DFT results

A surface Ti atom (bonded to 5 N, and to Br of the adsorbate; level with the adsorbate-free surface's top heavy atom; one of 4 alike) beside intact adsorbed SiBr4 on TiN(100) (clean surface) (at a coverage of 0.86/nm²) was studied in RPBE ΔSCF on r²SCAN+rVV10 geometries (remark: its lab check passed, but had no case like this; partly dissociated, with a bond stretched by over 18%; at best metastable, as a reacted form is lower), where its Ti 2p3/2 BE shift from the substrate signal equals 0.15 eV.

A Ti atom (in Cl3Ti; bonded to 3 Cl, and to 3 O of the surface) of the adsorbed product of the step TiCl4 → TiCl3* + Cl* on clean (110) face of TiO₂ in the rutile structure (at a coverage of 0.87/nm²) was studied in r²SCAN ΔSCF on r²SCAN+rVV10 geometries (remark: its lab check passed, but had no case like this; the product may have lower forms; less sure for a transition metal in a compound), where its Ti 2p3/2 BE shift from the substrate signal equals -0.17 eV, its Ti 2p3/2 core-level shift excluding final-state screening, relative to the same line of the substrate equals -0.15 eV and its screening component of the substrate-referenced titanium 2p3/2 binding-energy shift equals -0.02 eV.